{"formula": "amorphous Al2O3 capped with amorphous HfO2", "case": "interstitial H (charge -1; 4.7 Å into the amorphous Al2O3 from the interface; nearest its centre are H at 0.0 Å, Al at 1.8 Å and Al at 1.8 Å) in a stack", "xc": "PBEsol on HSE06 geometries", "remark": "atoms' shifts narrowly missed their lab check; one small model of the interface", "initial-state Al 2p binding energy shift due to the defect, for a single atom 3.1 Å from the defect centre [eV]": -0.10, "initial-state O 1s binding energy shift due to the defect, for a single atom 3.2 Å from the defect centre [eV]": -0.10, "initial-state O 1s binding energy shift due to the defect, for a single atom 3.3 Å from the defect centre [eV]": -0.46}